monoclinic WOI3 (C2/m) by r²SCAN+rVV10 => energy of formation -0.96 eV per atom
monoclinic Ni3Cu7 (C2/m) by PBEsol => energy of formation 0.01 eV per atom
tetragonal Pb2Sc2O5 (P4/mmm) by PBEsol => energy of formation -2.33 eV per atom
orthorhombic C5H7F2N5 (Pnma) by SevenNet-0+D3(BJ) (machine-learned potential) => energy of formation -0.46 eV per atom
monoclinic Hf6SiGe5 (C2) by PBEsol => energy of formation -0.74 eV per atom
trigonal PtGe4 (P3_121) by PBEsol => energy of formation -0.18 eV per atom
orthorhombic CaLuSi2 (Amm2) by r2SCAN => energy of formation -0.66 eV per atom
Ni2In-type Mn2Sn (P6_3/mmc), spins ferromagnetic by r²SCAN-L (remark: doubtful: it includes the strain energy of another functional's geometry) => energy of formation 0.08 eV per atom